Simulation summary

At the r2SCAN level, TiTa6Nb (space group Amm2) shows a Nb quadrupolar coupling constant C$_Q$ (absolute value) of 22.7 MHz and a highest-frequency Nb NQR line of 3.78 MHz.
At the r2SCAN level, La$_2$IrPdP$_2$ (lanthanum iridium palladium phosphide) (space group P$\bar{6}$m2, No. 187) shows a La 5d partial density of states at the Fermi level per eV per La atom of 0.25, a La 4f partial density of states at the Fermi level per eV per La atom of 0.057, an Ir 5d partial density of states at the Fermi level per eV per Ir atom of 0.57, a Pd 4d partial density of states at the Fermi level per eV per Pd atom of 0.18 and a P 3p partial density of states at the Fermi level per eV per P atom of 0.29.
According to r2SCAN, the Zr-Ir compound Zr$_3$Ir (space group Cmcm, No. 63) has an energy width ΔE of the hyperbolic window of 0.00 eV and a mean imaginary part of the interband dielectric function from 800 to 2500 nm of 53.
At the r2SCAN level, BaReF$_8$ (barium rhenium fluoride) (space group P4/nmm, No. 129) shows an atomic volume of 13 Å^3/atom.
According to r2SCAN, the Y-Sc-Rh-Zn compound YScRhZn (space group F$\bar{4}$3m, No. 216) has an unscreened free-carrier plasma energy ħω_p of 5.33 eV, a lowest plasmon excitation energy of 12.83 eV, a solar absorptance α$_s$ (opaque) of 42 %, a luminous transmittance of a 10 nm thick film of 45 % and a mean imaginary part of the interband dielectric function from 800 to 2500 nm of 26.
According to r2SCAN, La$_3$Ag$_2$Si$_4$ (lanthanum silver silicide) (space group C2/m, No. 12) has a shear modulus of elasticity of 50.8 GPa, a modulus of elasticity in tension of 127 GPa, a ν of 0.25, a crystal density of 5.97 g cm⁻³, a bulk modulus (K) of 83.3 GPa and a universal anisotropy factor A$_U$ of 0.20.
At the r2SCAN+rVV10 level, Ge1 Hg1 S1 (space group P3m1, No. 156) shows an atomic volume of 25 Å^3/atom.
At the r2SCAN+rVV10 level, Br6 K2 Li1 Sb1 (space group R$\bar{3}$, No. 148) shows an energy above the ground-state hull of 30 meV/atom, a cohesive energy per atom of 2.91 eV per atom, a crystal density of 3.68 g cm⁻³ and a formation energy E$_f$ calculated with spin–orbit coupling (SOC) of -1.393 eV per atom.
At the HSE06 level, Ba$_2$ZnRhO$_6$ (barium zinc rhodium oxide) (space group Fm$\bar{3}$m, No. 225) shows a computed E$_g$^dir of 1.19 eV.
According to r2SCAN, the Mo-Cr compound MoCr$_3$ (space group Fm$\bar{3}$m, No. 225) has a shear modulus of elasticity of 120 GPa, a modulus of elasticity in tension of 284 GPa, a ν of 0.18, a crystal density of 7.75 g cm⁻³, a bulk modulus (K) of 150 GPa and a universal anisotropy factor A$_U$ of 0.25.
At the r2SCAN level, Ca$_3$Ni$_2$P$_3$ (calcium nickel phosphide) (space group Cmcm, No. 63) shows an electric field gradient V$_{zz}$ at Ni of 2.91 ×10²¹ V/m², an EFG asymmetry (Ni) of 0.61, a Ni quadrupolar coupling constant C$_Q$ (absolute value) of 11.4 MHz and a highest-frequency Ni NQR line of 6.04 MHz.
According to r2SCAN, the Zr-V-Ga compound Zr$_4$VGa$_3$ (space group I4/mcm, No. 140) has an average Bader volume of Zr of 16.9 Å3, an average Bader volume of V of 14.8 Å3 and an average Bader volume of Ga of 23.0 Å3.
At the r2SCAN level, the Cu-Ag-Ga compound CuAgGa$_4$ (space group P4/mmm, No. 123) shows a Cu 3d partial density of states at the Fermi level per eV per Cu atom of 0.080, an Ag 4d partial density of states at the Fermi level per eV per Ag atom of 0.057, a Ga 4s partial density of states at the Fermi level per eV per Ga atom of 0.084 and a Ga 4p partial density of states at the Fermi level per eV per Ga atom of 0.26.
According to r2SCAN, the Ni-Pd-Sn compound NiPdSn (space group P2$_1$/m, No. 11) has a bulk modulus B$_0$ of 140 GPa.
At the r2SCAN level, N2 P1 S1 Zr4 (space group P$\bar{6}$m2, No. 187) shows a maximum ρλ over the transport axes of 24.3 ×10⁻¹⁶ Ω m².
According to r2SCAN, the Nb-Mo-Rh compound Nb$_2$MoRh (space group P4/mmm, No. 123) has an energy width ΔE of the hyperbolic window of 0.00 eV and a mean imaginary part of the interband dielectric function from 800 to 2500 nm of 44.
According to r2SCAN, the Sc-Ta-Pd compound Sc$_2$TaPd$_9$ (space group P4/mmm, No. 123) has an absorption cross section per unit volume of a small sphere in water from 400 to 700 nm of 8.0 μm²/μm³ and an absorption cross section per unit volume of a small sphere in water from 700 to 1350 nm of 1.6 μm²/μm³.
At the r2SCAN level, La$_2$CrNi$_3$As$_4$ (lanthanum chromium nickel arsenide) (space group P$\bar{4}$m2, No. 115) shows a Cr quadrupolar coupling constant C$_Q$ (absolute value) of 1.50 MHz and a highest-frequency Cr NQR line of 0.749 MHz.
At the r2SCAN level, the Y-Zr-Rh compound YZr$_3$Rh$_4$ (space group R$\bar{3}$m, No. 166) shows a reflectivity (450 nm) of 43 %, a reflectivity (550 nm) of 52 %, a reflectivity (633 nm) of 52 % and a reflectivity (650 nm) of 53 %.
At the r2SCAN+rVV10 level, Hf4AsTe5 (space group C2/m) shows an electron occupation of the 5d subshell per hafnium atom of 3.0, a normalized first moment of the occupied Hf 5d projected density of states about E$_F$ of -3.22 eV, an electron occupation of the 4s subshell per arsenic atom of 1.4, a normalized first moment of the occupied As 4s projected density of states about E$_F$ of -12.53 eV, an electron occupation of the 4p subshell per arsenic atom of 3.8 and a normalized first moment of the occupied As 4p projected density of states about E$_F$ of -4.65 eV.
According to r2SCAN+rVV10, SrSnS2 (space group Cm) has a density of states effective mass for electrons of 0.41 m₀, a N$_c$ at 300 K of 6.7e+18 cm^-3, a spacing of the two lowest CBs of 0.67 eV, an effective hole mass of 0.18 m₀, a hole DOS mass m$_{dh}$ of 0.29 m₀ and a N$_v$ at 300 K of 3.9e+18 cm^-3.
At the r2SCAN level, the Y-Ir-Zn compound Y$_2$Ir$_2$Zn (space group C2/c, No. 15) shows an unscreened free-carrier plasma energy ħω_p of 2.46 eV, a minimum Drude plasma frequency over polarization directions of 2.26 eV, a lowest plasmon excitation energy of 12.64 eV, a solar absorptance α$_s$ (opaque) of 47 %, a luminous transmittance of a 10 nm thick film of 26 % and an energy width ΔE of the hyperbolic window of 0.00 eV.
According to r2SCAN, the Y-Pd-Cu-Sn compound YPd$_4$CuSn$_2$ (space group R$\bar{3}$m, No. 166) has an atomic volume of 18 Å^3/atom.
According to r2SCAN+rVV10 shifted to the HSE06 gap, C14H18BrF2NO3 (space group P21) has a n (λ = 589 nm, E at 44° to a) of 1.56, an index of refraction along b at a wavelength of 589 nm of 1.67 and a n at 589 nm along the indicatrix axis 38° from the crystallographic c axis of 1.73.
At the r2SCAN level, NiAl (space group C2/m) shows an elastic modulus c$_{46}$ of 0.8 GPa.
According to r2SCAN, Mg$_6$Sn$_2$Ge (magnesium tin germanide) (space group P$\bar{3}$m1, No. 164) has an energy separation ΔE to the next valence band of 0.00 eV.
At the r2SCAN level, SrPtAs$_2$ (strontium platinum arsenide) (space group Cmcm, No. 63) shows a computed electronic band gap of 0.0 eV.
At the r2SCAN+rVV10 level, C$_7$H$_7$BrN$_2$O (space group P2$_1$, No. 4) shows a m$_e$* of 2.70 m₀.
At the r2SCAN + spin-orbit coupling level, MnCoPt2 (space group P4/mmm) shows a magnetocrystalline anisotropy coefficient of 6.33 MJ/m³ and a magnetic anisotropy energy (MAE) of 1.1 meV per magnetic atom.
According to r2SCAN+rVV10 shifted to the HSE06 gap, Fr4 Po1 Se1 (space group P4/mmm, No. 123) has an index of refraction at 589 nm for light polarized perpendicular to the c-axis of 2.22 and a real part of the refractive index for E ∥ c at 589 nm of 2.24.
According to r2SCAN, Zr3Rh2PdZnAl2 (space group Amm2) has an electric field gradient V$_{zz}$ at Rh of 16.3 ×10²¹ V/m², an EFG asymmetry (Rh) of 0.15, an electric field gradient V$_{zz}$ at Pd of 6.47 ×10²¹ V/m², an EFG asymmetry (Pd) of 0.48, a Pd quadrupolar coupling constant C$_Q$ (absolute value) of 103 MHz and a highest-frequency Pd NQR line of 29.8 MHz.
At the r2SCAN+rVV10 level, Ba$_4$Bi$_2$As (barium bismuth arsenide) (space group C2/m, No. 12) shows an average Bader charge of Ba of 1.23 e, an average Bader charge of Bi of -1.56 e and an average Bader charge of As of -1.80 e.